Formula, Space group, System, Functional, Remark, Result
NaGdSe2, R-3m, -, DFT-LDA, -, calculated widest DOS gap near the Fermi level EF 1.135 eV; calculated E_LUMO − E_HOMO 1.135 eV
ZnRhHfSc, "P4mm, No. 99", "Zn-site In, 1 in 8", r²SCAN+SOC, doubtful: it includes the strain energy of another functional's geometry, energy of substitution 0.04 eV
NiHf₃Ge₂, "Pnma, No. 62", "(100)-oriented surface, 15.9 Å film", HSE06 hybrid DFT, doubtful: it includes the strain energy of another functional's geometry, surface energy 1.95 J/m²
AlSb, P42/mnm, "(100) surface, 15.0 Å film", DFT (PBEsol), -, surface energy 0.40 J/m²
ZrMnY₂S₆, "R3, No. 146", "neutral antisite Zr on the Y sublattice (site 2 of 2), 30-atom cell, from the pure elements", HSE06 hybrid DFT, doubtful: it includes the strain energy of another functional's geometry, E_f 1.83 eV
Cu₃Ni₈, "C2/m, No. 12", "(100)-oriented surface, 3.8 Å film", HSE06 hybrid DFT, -, DOS near EF (about ±0.2 eV) 0.255 states/eV per atom; spin polarization near the Fermi level -18.68 %; maximum local spin moment 1.026 μB
CuCo₄Ru₃, "Cm, No. 8", -, r2SCAN meta-GGA, -, DOS near EF (about ±0.4 eV) 0.947 states/eV per atom; spin polarization near the Fermi level -24.82 %; maximum local spin moment 1.928 μB
D022 Al₃Nb, -, "(100)-oriented surface, 7.6 Å film", TM, -, DOS near EF (about ±0.2 eV) 0.597 states/eV per atom
GaRh₃, "Pm-3m, No. 221", "(111)-oriented surface, 13.1 Å film", DFT-LDA, -, work function 5.27 eV
HgZnC4N4S4, P1, "neutral C-on-N antisite, 28-atom cell, from the pure elements", BLYP, doubtful: it includes the strain energy of another functional's geometry, E_f 2.72 eV
PbVAsO6, P312, -, HSE06 hybrid DFT, -, unit-cell edge length a 4.947 Å; cell length c 5.410 Å; mass density 6.213 g/cm3; average nearest-neighbor distance 1.911 Å; separation of the closest pair of atoms 1.826 Å
TaCa₃N₃, "Cmcm, No. 63", "(001)-oriented surface, 5.1 Å film", HSE06 hybrid DFT, -, CBM depth below vacuum 1.81 eV